Compound & Symmetry & Functional & Remark & Alloy formation enthalpy from the Pnma parent compounds BiSF and SbSF [meV/atom] \\
\hline
BiSbS2F2 & Pmn21 & r2SCAN+D3(BJ)-ATM+SOC & doubtful: the cell and its end members may not have kept one structure & 5.397 \\